With revPBE+D3, we obtain for hexagonal Ta4AlC3 (P63/mmc) (remark: the same as without the splitting, since it is a metal in revPBE+D3) a highest phonon at Γ with LO-TO splitting of 739 cm⁻¹.
Calculations on URu2Si2 (I4/mmm) with LDA (remark: the same as without the splitting, since it is a metal in LDA) yield a highest phonon at Γ with LO-TO splitting of 475 cm⁻¹.
Calculations on tetragonal WOCl4 (I4) with r2SCAN+D3 (remark: D3 may have made this false) yield a highest phonon at Γ with LO-TO splitting of 921 cm⁻¹.
Calculations on rock-salt RbI with r2SCANh yield a highest phonon at Γ with LO-TO splitting of 101 cm⁻¹ and a LO phonon at Γ of 101 cm⁻¹. Experiment gives it a zone-centre LO phonon of 106 cm⁻¹ (NaCl structure, hyper-Raman).
With AM05, we obtain for α-Ti3AlC2 (remark: the same as without the splitting, since it is a metal in AM05) a highest phonon at Γ with LO-TO splitting of 675 cm⁻¹.
Calculations on delafossite CuGaO2 with r²SCAN yield a highest phonon at Γ with LO-TO splitting of 757 cm⁻¹.
Calculations on alpha-KHF2 (I4/mcm) with PBE+D3 yield a highest phonon at Γ with LO-TO splitting of 1762 cm⁻¹.
Calculations on Y3Al5O12 garnet with PBEsol, harmonic, on the crystal relaxed again in that yield a highest phonon at Γ with LO-TO splitting of 847 cm⁻¹.
With revPBE, we obtain for vacancy-ordered double perovskite Cs2SnI6 a highest phonon at Γ with LO-TO splitting of 158 cm⁻¹.
Calculations on corundum-type Mg4Ta2O9 (P-3c1) with BLYP yield a highest phonon at Γ with LO-TO splitting of 776 cm⁻¹.
Calculations on anatase TiO2 (I41/amd) with HSE06+D3 yield a highest phonon at Γ with LO-TO splitting of 908 cm⁻¹.
Calculations on cubic SiP2O7 (Pa-3) with r²SCAN yield a highest phonon at Γ with LO-TO splitting of 1362 cm⁻¹.
With HSEsol, we obtain for periclase (MgO) a highest phonon at Γ with LO-TO splitting of 732 cm⁻¹ and a LO phonon at Γ of 732 cm⁻¹. Measurements on it find a zone-centre LO phonon of 718 cm⁻¹ (NaCl type).
With PBE, we obtain for tetragonal BiOCl a highest phonon at Γ with LO-TO splitting of 510 cm⁻¹.
Calculations on B1 BaO with revPBE yield a highest phonon at Γ with LO-TO splitting of 376 cm⁻¹ and a LO phonon at Γ of 376 cm⁻¹. Measurements on it find a zone-centre LO phonon of 13.02 THz (rock salt, 300 K, inelastic neutron scattering).
Calculations on tetragonal SrWO4 with r2SCANh yield a highest phonon at Γ with LO-TO splitting of 951 cm⁻¹.
Calculations on rhombohedral Sb2Te3 (R-3m) with revPBE (remark: it relaxed far from the starting structure) yield a highest phonon at Γ with LO-TO splitting of 165 cm⁻¹.
With B3LYP, we obtain for rock-salt LiF a highest phonon at Γ with LO-TO splitting of 641 cm⁻¹ and a LO phonon at Γ of 641 cm⁻¹. In experiments on LiF (Fm-3m), the zone-centre LO phonon is 660 cm⁻¹ (NaCl structure, 298 K, IR reflectivity analysis).
Calculations on cubic BAs (F-43m) with PBEsol yield a highest phonon at Γ with LO-TO splitting of 695 cm⁻¹ and a LO phonon at Γ of 695 cm⁻¹. Experimentally, BAs (F-43m) has a zone-centre LO phonon of 714 cm⁻¹ (zinc blende, Raman scattering).
Calculations on pyrophanite (MnTiO3) with revPBE yield a highest phonon at Γ with LO-TO splitting of 657 cm⁻¹.
Calculations on xenotime TbPO4 with HSEsol yield a highest phonon at Γ with LO-TO splitting of 1216 cm⁻¹.
With r²SCAN, we obtain for rock-salt NaF (Fm-3m) a highest phonon at Γ with LO-TO splitting of 420 cm⁻¹ and a LO phonon at Γ of 420 cm⁻¹. Experiment gives it a zone-centre LO phonon of 422 cm⁻¹ (single crystal).
With r2SCAN+D4, we obtain for CuFeS2 (I-42d) (remark: with PBEsol+U's ε∞) a highest phonon at Γ with LO-TO splitting of 390 cm⁻¹.
Calculations on orthorhombic SbSeI (Pnma) with r2SCAN+rVV10, harmonic yield a highest phonon at Γ with LO-TO splitting of 223 cm⁻¹.